Calculated properties

| compound | system | theory | remark | result |
|---|---|---|---|---|
| subsurface interstitial N under the Mo(100) surface | the most weakly bound atom of an adsorbed layer of 5.0 N atoms/nm² (4 per cell), with the others left on the surface, most stable site up to 2.15 Å deep | rev-vdW-DF2 | - | height of N above the clean surface's top atoms -1.35 Å; distance from N to the nearest Mo 1.96 Å; distance from N to the nearest other N of the layer 3.98 Å; Bader charge of N -1.47 e |
| Al-terminated NiAl(100) with subsurface interstitial N | N coverage 4.5 atoms/nm² (3 per cell), most weakly bound atom at its most stable site 2.15–4.3 Å below the surface, the rest staying adsorbed | rev-vdW-DF2 | - | height of N above the clean surface's top atoms -4.12 Å; distance from N to the nearest Ni 1.90 Å; distance from N to the nearest Al 1.93 Å; distance from N to the nearest other N of the layer 5.66 Å; Bader charge of N -2.17 e |
| interstitial N in the subsurface of Co/Si-terminated CoSi(100) | 10.3 N/nm² adlayer (8 per cell), weakest-bound atom placed in its most stable position at most 2.15 Å beneath the surface, all others adsorbed | rev-vdW-DF2 | metastable, as a structure with a displaced host atom lies lower | height of N above the clean surface's top atoms -0.09 Å; distance from N to the nearest Si 1.74 Å; distance from N to the nearest Co 2.00 Å; distance from N to the nearest other N of the layer 2.71 Å; Bader charge of N -1.79 e |
| Al-terminated Al3Ti(110) with subsurface interstitial N | energetically most favourable site 2.15–5 Å into the slab, at 1.4 N atoms per square nanometre | rev-vdW-DF2 | - | height of N above the clean surface's top atoms -5.31 Å; distance from N to the nearest Ti 1.98 Å; distance from N to the nearest Al 1.99 Å; Bader charge of N -2.31 e |